First-principles data

At the LAK on r²SCAN geometries level, a Ga atom (bonded to 5 O at 1.86 to 2.25 Å) in low-density amorphous InGaZnO4 (5.24 g/cm³) (sample 2, generated by quenching, no defect introduced) (remark: such values missed their lab check; a learned potential made the glass) shows a quadrupole interaction constant C_Q of the ⁷¹Ga nucleus of -10.9 MHz.